DFT results

Task: estimate the HSE06 result for CsKVF2Br4 [I-4m2] (on the lattice of CsRbVF2Br4).
Answer: magnetic moment 0.11 Bohr magnetons per atom

Q: What does rSCAN give for MgCoIrSn [F-43m]?
A: The magnetic moment is 0.27 Bohr magnetons per atom.

Q: What does r2SCAN give for Fe5 Pt3 [C2/m]?
A: The magnetic moment is 2.02 Bohr magnetons per atom.

Q: What does MS-B86bl give for Ag1 Ga2 Mn1 [P4/mmm]?
A: The magnetic moment is 0.59 Bohr magnetons per atom.

Q: What does PBEsol give for As1 Np1 S1 [P4/nmm] (+1.5% biaxial strain parallel to (001))?
A: The magnetic moment is 1.20 Bohr magnetons per atom.

Q: What does r2SCAN give for Co1 Ga4 Mn3 [P4/mmm] (constrained to the Mn$_{3}$CoAl$_{4}$ lattice) (remark: doubtful)?
A: The magnetic moment is 1.03 Bohr magnetons per atom.

Task: estimate the PBEsol result for Cr3 Fe5 [Cmmm] (-1% biaxial strain parallel to (001)) (remark: doubtful).
Answer: magnetic moment 0.39 Bohr magnetons per atom

Task: estimate the r2SCAN+D3(BJ) result for C$_{4}$H$_{12}$Br$_{4}$FeP [F$\bar{4}$3m] (+2% biaxial strain in (001), no Poisson relaxation).
Answer: magnetic moment 0.23 Bohr magnetons per atom

Task: estimate the MS-B86bl result for Ca1 H1 Mn1 P1 [P6$_{3}$mc] (constrained to the CaZnPH lattice).
Answer: magnetic moment 1.22 Bohr magnetons per atom

Task: estimate the optB88-vdW result for Ta2VFe3 [P63/mmc].
Answer: magnetic moment 0.57 Bohr magnetons per atom

Task: estimate the SCAN result for Mo1 O5 V1 [P4/n].
Answer: magnetic moment 0.14 Bohr magnetons per atom

Task: estimate the HISS result for Cr2Ir3Pt3 [Fmmm] (on the lattice of Cr2Co3Ir3).
Answer: magnetic moment 0.63 Bohr magnetons per atom